First-principles data

Compound  System  Theory  d(Ga–As) at the TS (bond formed) [Å]  d(C–As) at the TS (bond formed) [Å]  TS bond length of the Ga–C bond that is cleaved [Å]  Minimum possible magnitude of the imaginary frequency at the saddle point [cm-1]
bare GaAs(001)-c(4×4) (β structure)  reaction Ga(C2H5)3(g) → Ga(C2H5)2* + C2H5* (dissociative adsorption) at the two atoms of one dimer (bare As and bare As), central member of a block of dimers, supercell area 1.28 nm²  r2SCAN+rVV10  4.13  2.32  2.46  197